Simulation summary

1. a 5-layer stack of WSe2 in AbA BcB AbA BcB CaC stacking, sites lettered from the bottom, anions in capitals: r2SCAN+rVV10 (remark: not checked against measurements) mean electrostatic potential at layer 2's atoms minus layer 1's (from the bottom) -38.9 mV, electron transfer upward from layer 1 to layer 2 1.36 ×10¹² cm⁻², mean electrostatic potential at layer 3's atoms minus layer 2's (from the bottom) 46.7 mV, electron transfer upward from layer 2 to layer 3 -1.48 ×10¹² cm⁻², mean electrostatic potential at layer 4's atoms minus layer 3's (from the bottom) -48.1 mV, electron transfer upward from layer 3 to layer 4 1.47 ×10¹² cm⁻²
2. a 5-layer stack of BN in Ab Bc Cb Ac Ca stacking, sites lettered from the bottom, anions in capitals: rev-vdW-DF2 (remark: not checked against measurements) mean electrostatic potential at layer 2's atoms minus layer 1's (from the bottom) 160.9 mV, mean electrostatic potential at layer 3's atoms minus layer 2's (from the bottom) 1.5 mV, mean electrostatic potential at layer 4's atoms minus layer 3's (from the bottom) -137.7 mV, mean electrostatic potential at layer 5's atoms minus layer 4's (from the bottom) -30.6 mV
3. a 5-layer stack of WS2 in AbA BcB CbC BcB CbC stacking, sites lettered from the bottom, anions in capitals: DFT-LDA (remark: not checked against measurements) mean electrostatic potential at layer 2's atoms minus layer 1's (from the bottom) -66.3 mV, mean electrostatic potential at layer 3's atoms minus layer 2's (from the bottom) -1.1 mV, mean electrostatic potential at layer 4's atoms minus layer 3's (from the bottom) 0.0 mV, mean electrostatic potential at layer 5's atoms minus layer 4's (from the bottom) -11.8 mV